W2MoVTe8 (P3m1) ((0001)-plane biaxial strain: -1.5%) was studied in rev-vdW-DF2, where its largest spin moment on one atom equals 0.706 μB, its energy relative to the unstrained cell equals 5.324 meV/atom and its mean in-plane stress, positive in tension equals -2.246 GPa. Within r2SCAN, CaSn2S3 (P-3m1) is found to have an elastic Debye temperature of 323.1 K.